* non-crystalline InGaZnO4 formed by cooling at 270 kelvin per picosecond, O atom (neighbours Zn at 1.87 Å (which has 3 O), Ga at 1.94 Å (5 O), In at 2.18 Å (6 O), Ga at 2.20 Å (5 O); 2.79 Å from the defect) at an O vacancy (charge +2; the missing O was bonded to 1 Ga and 2 Zn; nearest metals Zn at 2.2 Å, Zn at 2.4 Å, Ga at 2.5 Å, Ga at 2.7 Å and Ga at 2.7 Å): r2SCAN with a full core hole (remark: such values missed their lab check; a learned potential made the glass; includes a lasting rearrangement of the glass) O K-edge NEXAFS onset shift referenced to the same atom without the defect -0.22 eV, O K-edge XANES centroid shift (same atom, with defect minus without) -0.23 eV
* a-In–Ga–Zn–O with cation ratio In:Ga:Zn = 3:2:1, O atom (neighbours Ga at 1.91 Å (which has 5 O), In at 2.06 Å (6 O), In at 2.18 Å (6 O), In at 2.32 Å (6 O); 2.36 Å from the defect) at an O vacancy (charge +2; the missing O was bonded to 3 In and 1 Zn; nearest metals In at 2.3 Å, In at 2.3 Å, Zn at 2.5 Å, In at 2.5 Å and Ga at 3.4 Å): r2SCAN with a full core hole (remark: such values missed their lab check; a learned potential made the glass; includes a lasting rearrangement of the glass) O K-edge NEXAFS onset shift referenced to the same atom without the defect -0.01 eV, O K-edge XANES centroid shift (same atom, with defect minus without) -0.17 eV
* amorphous In-Ga oxide (In:Ga = 1:2), O atom (neighbours Ga at 1.89 Å (which has 5 O), Ga at 2.07 Å (5 O), In at 2.09 Å (5 O), In at 2.22 Å (6 O); 3.97 Å from the defect) at an O vacancy (charge +2; the missing O was bonded to 2 In and 1 Ga; nearest metals Ga at 2.1 Å, In at 2.4 Å, In at 2.7 Å, Ga at 3.0 Å and Ga at 3.4 Å): r2SCAN with half a core hole (remark: such values missed their lab check; a learned potential made the glass) O K-edge NEXAFS onset shift referenced to the same atom without the defect 0.34 eV, O K-edge XANES centroid shift (same atom, with defect minus without) 0.47 eV
* a-GaZnO (Ga:Zn = 1:1), O atom (neighbours Ga at 1.81 Å (which has 4 O), Ga at 1.83 Å (4 O), Zn at 2.04 Å (4 O); 2.28 Å from the defect) at an O vacancy (charge +2; the missing O was bonded to 1 Ga and 3 Zn; nearest metals Zn at 2.0 Å, Zn at 2.3 Å, Zn at 2.5 Å, Ga at 3.2 Å and Ga at 3.2 Å): r2SCAN with half a core hole (remark: such values missed their lab check; a learned potential made the glass; includes a lasting rearrangement of the glass) O K-edge NEXAFS onset shift referenced to the same atom without the defect 0.25 eV, O K-edge XANES centroid shift (same atom, with defect minus without) 0.62 eV
* a-InZnO (In:Zn = 5:1), O atom (neighbours In at 2.05 Å (which has 4 O), In at 2.07 Å (5 O), In at 2.11 Å (5 O); 2.75 Å from the defect) at an O vacancy (charge 0; the missing O was bonded to 3 In; nearest metals In at 1.9 Å, In at 2.5 Å, In at 2.5 Å, In at 3.1 Å and In at 3.3 Å): r2SCAN with half a core hole (remark: such values missed their lab check; a learned potential made the glass; it may ionize in a larger cell) O K-edge NEXAFS onset shift referenced to the same atom without the defect -0.45 eV, O K-edge XANES centroid shift (same atom, with defect minus without) 0.01 eV
* amorphous In-Zn oxide (In:Zn = 1:2), O atom (neighbours Zn at 1.98 Å (which has 4 O), In at 2.18 Å (5 O), In at 2.23 Å (6 O), Zn at 2.24 Å (3 O); 3.2 Å from the defect) at an O vacancy (charge 0; the missing O was bonded to 3 Zn; nearest metals Zn at 1.5 Å, Zn at 1.7 Å, Zn at 1.7 Å, Zn at 2.9 Å and Zn at 3.2 Å): r2SCAN with a full core hole (remark: such values missed their lab check; a learned potential made the glass) O K-edge NEXAFS onset shift referenced to the same atom without the defect -0.33 eV, O K-edge XANES centroid shift (same atom, with defect minus without) -0.08 eV
* a-InZnO (In:Zn = 2:1), O atom (neighbours In at 2.13 Å (which has 6 O), In at 2.13 Å (4 O), In at 2.17 Å (5 O), In at 2.39 Å (6 O); 2.36 Å from the defect) at an O vacancy (charge 0; the missing O was bonded to 3 In; nearest metals In at 1.6 Å, In at 2.0 Å, In at 2.1 Å, Zn at 3.6 Å and Zn at 3.6 Å): r2SCAN with half a core hole (remark: such values missed their lab check; a learned potential made the glass) O K-edge NEXAFS onset shift referenced to the same atom without the defect -1.14 eV, O K-edge XANES centroid shift (same atom, with defect minus without) -0.48 eV
* amorphous In-Ga oxide (In:Ga = 1:1), O atom (of a hydroxyl; neighbours In at 2.18 Å (which has 5 O), In at 2.18 Å (6 O), In at 2.39 Å (6 O); H at 0.976 Å; 0.98 Å from the defect) at interstitial H (charge +1; as a hydroxyl; nearest metals In at 2.5 Å, In at 2.6 Å, In at 2.7 Å, Ga at 2.8 Å and Ga at 2.8 Å): r2SCAN with half a core hole (remark: such values missed their lab check; a learned potential made the glass; includes a lasting rearrangement of the glass) O K-edge NEXAFS onset shift referenced to the same atom without the defect 2.40 eV, O K-edge XANES centroid shift (same atom, with defect minus without) 1.56 eV
* am-In2O3, O atom (of a hydroxyl; neighbours In at 2.23 Å (which has 5 O), In at 2.31 Å (5 O), In at 2.38 Å (5 O); H at 0.980 Å; 0.98 Å from the defect) at interstitial H (charge +1; as a hydroxyl; nearest metals In at 2.6 Å, In at 2.7 Å, In at 2.8 Å, In at 2.9 Å and In at 2.9 Å): r2SCAN with half a core hole (remark: such values missed their lab check; a learned potential made the glass) O K-edge NEXAFS onset shift referenced to the same atom without the defect 2.44 eV, O K-edge XANES centroid shift (same atom, with defect minus without) 1.53 eV
* a-InGaO (In:Ga = 1:5), O atom (neighbours Ga at 1.85 Å (which has 4 O), Ga at 1.89 Å (4 O), In at 2.13 Å (5 O); 2.38 Å from the defect) at an O vacancy (charge +2; the missing O was bonded to 1 In and 2 Ga; nearest metals Ga at 1.9 Å, In at 2.2 Å, Ga at 2.3 Å, Ga at 3.2 Å and Ga at 3.3 Å): r2SCAN with half a core hole (remark: such values missed their lab check; a learned potential made the glass) O K-edge NEXAFS onset shift referenced to the same atom without the defect -0.02 eV, O K-edge XANES centroid shift (same atom, with defect minus without) -0.44 eV
* a-In–Ga–Zn–O with cation ratio In:Ga:Zn = 2:2:1, O atom (of a hydroxyl; neighbours Ga at 1.87 Å (which has 4 O), Ga at 2.05 Å (5 O); H at 0.997 Å; 1.0 Å from the defect) at interstitial H (charge +1; as a hydroxyl; nearest metals Ga at 2.2 Å, Ga at 2.5 Å, Ga at 2.7 Å, In at 2.8 Å and Ga at 3.3 Å): LAK with a full core hole on r2SCAN geometries (remark: such values missed their lab check; a learned potential made the glass) O K-edge NEXAFS onset shift referenced to the same atom without the defect 1.67 eV, O K-edge XANES centroid shift (same atom, with defect minus without) 1.02 eV
* amorphous In-Ga oxide (In:Ga = 3:1), O atom (of a hydroxyl; neighbours In at 2.24 Å (which has 6 O), In at 2.28 Å (5 O), In at 2.33 Å (6 O); H at 1.004 Å; 1.0 Å from the defect) at interstitial H (charge +1; as a hydroxyl; nearest metals In at 2.6 Å, In at 2.6 Å, In at 2.6 Å, In at 2.8 Å and In at 3.2 Å): LAK with a full core hole on r2SCAN geometries (remark: such values missed their lab check; a learned potential made the glass; includes a lasting rearrangement of the glass) O K-edge NEXAFS onset shift referenced to the same atom without the defect 1.64 eV, O K-edge XANES centroid shift (same atom, with defect minus without) 1.11 eV
* amorphous Ga-Zn oxide (Ga:Zn = 2:1), O atom (neighbours Zn at 1.88 Å (which has 4 O), Zn at 1.91 Å (4 O), Zn at 1.95 Å (5 O); 2.32 Å from the defect) at an O vacancy (charge 0; the missing O was bonded to 2 Ga and 2 Zn; nearest metals Ga at 1.4 Å, Ga at 1.6 Å, Zn at 2.1 Å, Zn at 2.6 Å and Ga at 3.4 Å): LAK with a full core hole on r2SCAN geometries (remark: such values missed their lab check; a learned potential made the glass) O K-edge NEXAFS onset shift referenced to the same atom without the defect -0.79 eV, O K-edge XANES centroid shift (same atom, with defect minus without) -0.07 eV
* a-InZnO (In:Zn = 1:3), O atom (of a hydroxyl; neighbours Zn at 2.04 Å (which has 4 O), Zn at 2.05 Å (4 O), In at 2.21 Å (6 O); H at 1.005 Å; 1.01 Å from the defect) at interstitial H (charge +1; as a hydroxyl; nearest metals Zn at 2.3 Å, Zn at 2.4 Å, In at 2.7 Å, Zn at 2.9 Å and Zn at 3.2 Å): r2SCAN with a full core hole (remark: such values missed their lab check; a learned potential made the glass; includes a lasting rearrangement of the glass) O K-edge NEXAFS onset shift referenced to the same atom without the defect 1.61 eV, O K-edge XANES centroid shift (same atom, with defect minus without) 1.27 eV
* a-InZnO (In:Zn = 1:5), O atom (of a hydroxyl; neighbours Zn at 1.97 Å (which has 5 O), Zn at 2.05 Å (5 O), Zn at 2.09 Å (5 O); H at 0.969 Å; 0.97 Å from the defect) at interstitial H (charge +1; as a hydroxyl; nearest metals Zn at 2.4 Å, Zn at 2.5 Å, Zn at 2.5 Å, Zn at 2.6 Å and Zn at 2.6 Å): r2SCAN with half a core hole (remark: such values missed their lab check; a learned potential made the glass; includes a lasting rearrangement of the glass) O K-edge NEXAFS onset shift referenced to the same atom without the defect 1.67 eV, O K-edge XANES centroid shift (same atom, with defect minus without) 1.75 eV
* a-In–Ga–Zn–O with cation ratio In:Ga:Zn = 1:2:1, O atom (of a hydroxyl; neighbours Ga at 1.87 Å (which has 4 O), Zn at 2.02 Å (4 O); H at 0.970 Å; 0.97 Å from the defect) at interstitial H (charge +1; as a hydroxyl; nearest metals Ga at 2.5 Å, Zn at 2.5 Å, Zn at 2.6 Å, In at 2.8 Å and Ga at 3.0 Å): LAK with a full core hole on r2SCAN geometries (remark: such values missed their lab check; a learned potential made the glass) O K-edge NEXAFS onset shift referenced to the same atom without the defect 1.81 eV, O K-edge XANES centroid shift (same atom, with defect minus without) 0.87 eV